DFT results

| formula | space group | system | method | remark | result |
|---|---|---|---|---|---|
| MgPd2Sn2 | P-3m1, #164 | wavelength: 633, thickness: 10 | r2SCAN, for the best-conducting or the mean polarisation | - | energy ħω_pl of the lowest plasma resonance (highest-conductivity or mean polarisation) 12.58 eV |
| Hg2Cd | I4/mmm, #139 | - | r2SCAN, for the best-conducting or the mean polarisation | - | energy ħω_pl of the lowest plasma resonance (highest-conductivity or mean polarisation) 6.73 eV |
| palladium monotelluride | R3m, #160 | - | r2SCAN, for the best-conducting or the mean polarisation | - | energy ħω_pl of the lowest plasma resonance (highest-conductivity or mean polarisation) 6.97 eV |
| NaBaPt2P2 | P-6m2, #187 | wavelength: 532, thickness: 10 | PBEsol, for the best-conducting or the mean polarisation | above a zero of ε1 at 1.25 eV that is too damped to count | energy ħω_pl of the lowest plasma resonance (highest-conductivity or mean polarisation) 12.21 eV |
| PtCdSn | R-3m, #166 | - | r2SCAN, for the best-conducting or the mean polarisation | - | energy ħω_pl of the lowest plasma resonance (highest-conductivity or mean polarisation) 12.29 eV |
| Y6Se5 | C2/m | wavelength: 633, thickness: 10 | PBEsol, for the best-conducting or the mean polarisation | - | energy ħω_pl of the lowest plasma resonance (highest-conductivity or mean polarisation) 15.00 eV |
| CaNi2Si2 | I4/mmm, #139 | - | r2SCAN, for the best-conducting or the mean polarisation | - | energy ħω_pl of the lowest plasma resonance (highest-conductivity or mean polarisation) 16.74 eV |
| SrPd2Ga2 | I4/mmm, #139 | wavelength: 633, thickness: 10 | PBEsol, for the best-conducting or the mean polarisation | above a zero of ε1 at 3.80 eV that is too damped to count | energy ħω_pl of the lowest plasma resonance (highest-conductivity or mean polarisation) 12.47 eV |
| LiMg2Pt | Fm-3m, #225 | wavelength: 800, thickness: 10 | PBEsol, for the best-conducting or the mean polarisation | above a zero of ε1 at 3.39 eV that is too damped to count | energy ħω_pl of the lowest plasma resonance (highest-conductivity or mean polarisation) 6.47 eV |
| NbPdZn2 | Fm-3m | - | r2SCAN, for the best-conducting or the mean polarisation | above a zero of ε1 at 0.22 eV that is too damped to count | energy ħω_pl of the lowest plasma resonance (highest-conductivity or mean polarisation) 13.28 eV |
| Li2MgIn3 | Pmma, #51 | wavelength: 190, thickness: 10 | r2SCAN, for the best-conducting or the mean polarisation | - | energy ħω_pl of the lowest plasma resonance (highest-conductivity or mean polarisation) 11.53 eV |
| ThNiSi2 | Cmcm, #63 | - | r2SCAN, for the best-conducting or the mean polarisation | - | energy ħω_pl of the lowest plasma resonance (highest-conductivity or mean polarisation) 16.55 eV |
| SrPt2Ge2 | I4/mmm | wavelength: 633, thickness: 10 | PBE, for the best-conducting or the mean polarisation | - | energy ħω_pl of the lowest plasma resonance (highest-conductivity or mean polarisation) 13.58 eV |
| KCu4S3 | P4/mmm, #123 | - | r2SCAN+rVV10, for the best-conducting or the mean polarisation | - | energy ħω_pl of the lowest plasma resonance (highest-conductivity or mean polarisation) 1.04 eV |
| Ba4PtHg3 | P4/mmm, #123 | - | r2SCAN+rVV10, for the best-conducting or the mean polarisation | - | energy ħω_pl of the lowest plasma resonance (highest-conductivity or mean polarisation) 7.08 eV |
| ScHfN2 | I4_1/amd, #141 | - | r2SCAN, for the best-conducting or the mean polarisation | - | energy ħω_pl of the lowest plasma resonance (highest-conductivity or mean polarisation) 2.53 eV |
| KBa2Ge2Cl | Cmmm | wavelength: 633, thickness: 10 | r2SCAN, for the best-conducting or the mean polarisation | - | energy ħω_pl of the lowest plasma resonance (highest-conductivity or mean polarisation) 6.18 eV; photon energy for an interband contribution of 1 to the imaginary permittivity (light polarized along the best-conducting direction or polarization-averaged) 0.33 eV |
| LiPt2 | Fd-3m, #227 | wavelength: 633, thickness: 10 | PBEsol, for the best-conducting or the mean polarisation | above a zero of ε1 at 1.17 eV that is too damped to count | energy ħω_pl of the lowest plasma resonance (highest-conductivity or mean polarisation) 14.80 eV |
| ordered SrGe0.5Si0.5C3 | P-6m2, #187 | - | r2SCAN, for the best-conducting or the mean polarisation | - | energy ħω_pl of the lowest plasma resonance (highest-conductivity or mean polarisation) 8.26 eV |
| BaPd2Te2 | I4/mmm, #139 | wavelength: 633, thickness: 10 | PBE, for the best-conducting or the mean polarisation | - | energy ħω_pl of the lowest plasma resonance (highest-conductivity or mean polarisation) 1.58 eV |
| LiMg | Fd-3m, #227 | - | r2SCAN, for the best-conducting or the mean polarisation | - | energy ħω_pl of the lowest plasma resonance (highest-conductivity or mean polarisation) 9.79 eV |
| Li2RaBi2 | P4/nmm, #129 | - | r2SCAN+rVV10, for the best-conducting or the mean polarisation | - | energy ħω_pl of the lowest plasma resonance (highest-conductivity or mean polarisation) 2.04 eV |
| PdCuZn2 | Fm-3m, #225 | - | r2SCAN, for the best-conducting or the mean polarisation | - | energy ħω_pl of the lowest plasma resonance (highest-conductivity or mean polarisation) 13.13 eV |
| Hf3PdN | Cmcm | - | r2SCAN+rVV10, for the best-conducting or the mean polarisation | - | energy ħω_pl of the lowest plasma resonance (highest-conductivity or mean polarisation) 15.64 eV |
| Na2Li3Hg2Bi5 | P3m1 | - | r2SCAN+rVV10, for the best-conducting or the mean polarisation | - | energy ħω_pl of the lowest plasma resonance (highest-conductivity or mean polarisation) 11.50 eV |
| BaAcIn6 | Fm-3m, #225 | wavelength: 633, thickness: 10 | PBE, for the best-conducting or the mean polarisation | - | energy ħω_pl of the lowest plasma resonance (highest-conductivity or mean polarisation) 10.43 eV |
| PdPo | P63/mmc | - | r2SCAN, for the best-conducting or the mean polarisation | - | energy ħω_pl of the lowest plasma resonance (highest-conductivity or mean polarisation) 10.62 eV |
| Ca5Ga2N4 | Cmce, #64 | - | r2SCAN, for the best-conducting or the mean polarisation | - | energy ħω_pl of the lowest plasma resonance (highest-conductivity or mean polarisation) 1.55 eV |
| Zr2NCl2 | P-3m1, #164 | - | r2SCAN, for the best-conducting or the mean polarisation | - | energy ħω_pl of the lowest plasma resonance (highest-conductivity or mean polarisation) 11.52 eV |
| Mg6Ta2CdC | P-3m1, #164 | - | r2SCAN, for the best-conducting or the mean polarisation | - | energy ħω_pl of the lowest plasma resonance (highest-conductivity or mean polarisation) 14.00 eV |
| KAlGe | P4/nmm, #129 | - | r2SCAN+rVV10, for the best-conducting or the mean polarisation | - | energy ħω_pl of the lowest plasma resonance (highest-conductivity or mean polarisation) 0.66 eV |
| Ba2MgGe2 | P4/mbm, #127 | - | r2SCAN, for the best-conducting or the mean polarisation | above a zero of ε1 at 0.63 eV that is too damped to count | energy ħω_pl of the lowest plasma resonance (highest-conductivity or mean polarisation) 9.49 eV |